Within DFT (PBE), InGaAlN3(0 0 1) surface (P2_1) (14.6 Å thick) is found to have a calculated minimum direct band gap of 1.754 eV. Within DFT-LDA, InGa4As5(11-20) surface (R3m) (8.1 Å thick) is found to have an electron affinity of 4.05 eV. AlBP2(11-20) surface (P3m1) (13.9 Å thick) was studied in HSE06@PBE, where its calculated bandgap equals 1.17 eV. LiCoO2 (P4/mmm) was studied in DFT-LDA, where its mean density of states in a window of roughly ±0.4 eV centred on EF equals 0.732 states/eV per atom, its DOS spin polarization near EF equals -52.00 % and its maximum atom-resolved spin moment equals 1.380 μ_B.